[DFT-r2SCAN] ScBi2FeO6 (space group R3), neutral Fe-on-Bi antisite (site 2 of 2), 30-atom cell, from the pure elements (remark: not the ground state; doubtful: it includes the strain energy of another functional's geometry): formation energy = 0.5 eV
[PET-OMat-S+D3(BJ) (machine-learned potential)] Ga2SeS (space group P-6m2), neutral Se-on-S antisite defect, relative to the pure elements, supercell of 72 atoms: formation energy = 0.3 eV
[PET-MAD-S 1.6 (machine-learned potential)] TaNbN (space group P31m), neutral N vacancy (site 1 of 2), 27-atom cell, from the pure elements: formation energy = 3.5 eV
[PET-OMat-S (machine-learned potential)] SnGe2SeTe2 (space group P3m1), neutral Ge monovacancy (3-fold site), relative to the pure elements, supercell of 24 atoms: formation energy = 0.4 eV
[DFT (LDA)] MgTe (space group P6422), neutral Te vacancy, 24-atom cell, Mg-rich (remark: doubtful: it includes the strain energy of another functional's geometry): formation energy = 2.1 eV
[WC] SnSiC2 (space group P6_3mc), neutral Sn monovacancy, relative to the pure elements, supercell of 32 atoms (remark: doubtful: it includes the strain energy of another functional's geometry): formation energy = 5.3 eV
[WC] Al7P6As (space group Cm), neutral Al vacancy (site 3 of 7), 42-atom cell, from the pure elements (remark: doubtful: it includes the strain energy of another functional's geometry): formation energy = 5.1 eV
[optB88-vdW] La2Ir2I (space group P6_3/mmc), neutral La-on-Ir antisite defect, relative to the pure elements, supercell of 30 atoms (remark: doubtful: it includes the strain energy of another functional's geometry): formation energy = 3.1 eV
[DFT-PBEsol] SnSiGe2 (space group I-42d), neutral Si-on-Ge antisite defect, biaxially strained by -3% in the (001) plane, supercell of 32 atoms, pure-element chemical potentials: formation energy = 0.0 eV
[SevenNet-0+D3(BJ) (machine-learned potential)] Ga3Al5P4Sb4 (space group R3m), neutral Ga monovacancy (site 2 of 3), relative to the pure elements, supercell of 48 atoms: formation energy = 0.9 eV
[DFT-PBEsol] ScV2N2Br (space group P-6m2), neutral Br interstitial, relative to the pure elements, supercell of 24 atoms (remark: doubtful: a reported test of magnetic order or of stability may not show what is said of it): formation energy = 1.0 eV
[DFT-PBEsol] Sc3In4GaBAl3N12 (space group P3), neutral N monovacancy (site 1 of 8), relative to the pure elements, supercell of 24 atoms: formation energy = 4.0 eV
[PET-MAD-S 1.6 (machine-learned potential)] W2MoSi6 (space group Fmmm), neutral Si monovacancy (next to 3 Mo, 5 Si and 2 W), relative to the pure elements, supercell of 27 atoms: formation energy = 1.9 eV
[PET-OMat-S (machine-learned potential)] SiGe (space group Imm2), neutral Si-on-Ge antisite defect (site 4 of 5), 50-atom simulation cell, Ge-rich chemical potentials: formation energy = -0.1 eV
[DFT-PBE] PbSnTe2 (space group Cmmm), neutral Te monovacancy (next to 2 Pb and 4 Sn), -1% biaxial strain in the (110) plane (cubic {100}), 32-atom supercell, referenced to the pure elements (remark: doubtful: it includes the strain energy of another functional's geometry): formation energy = 1.8 eV
[DFT-PBEsol] FeCoPd (space group Imm2), neutral Fe-on-Co antisite, 27-atom cell, from the pure elements: formation energy = 0.0 eV
[MACE-MPA-0 (machine-learned potential)] In6P4SbAs (space group Pm), neutral In monovacancy (site 1 of 6), relative to the pure elements, supercell of 24 atoms: formation energy = 3.0 eV
[DFT (LDA)] SnPtS2Se2 (space group Pm), neutral Pt-on-Se antisite defect (next to 2 Pt and 1 Sn), relative to the pure elements, supercell of 24 atoms (remark: doubtful: it includes the strain energy of another functional's geometry): formation energy = 1.8 eV
[SevenNet-0 (machine-learned potential)] Cu2InScO4 (space group P-3m1), neutral In-on-Cu antisite defect, relative to the pure elements, supercell of 32 atoms: formation energy = -0.2 eV
[rev-vdW-DF2] HfTiSe2Te2 (space group P3m1), neutral Se vacancy (next to 3 Hf), 24-atom cell, from the pure elements (remark: doubtful: it includes the strain energy of another functional's geometry): formation energy = 4.0 eV
[LAK] KCu4S3 (space group P4/mmm), neutral K vacancy, 32-atom cell, from the pure elements (remark: doubtful: it includes the strain energy of another functional's geometry): formation energy = 2.6 eV
[MACE-MPA-0 (machine-learned potential)] ZrSeTe (space group P3m1), neutral H interstitial, relative to the pure elements, supercell of 27 atoms (remark: doubtful: it includes the strain energy of another functional's geometry): formation energy = 0.5 eV
[DFT-PBEsol] NbPt2Si3 (space group Pmc2_1), neutral Si monovacancy (next to 2 Nb, 4 Pt and 2 Si), relative to the pure elements, supercell of 24 atoms (remark: doubtful: it includes the strain energy of another functional's geometry): formation energy = 3.4 eV
[SevenNet-l3i5 (machine-learned potential)] LaScTa2O8 (space group Cm), neutral O monovacancy (site 4 of 8), relative to the pure elements, supercell of 24 atoms: formation energy = 5.9 eV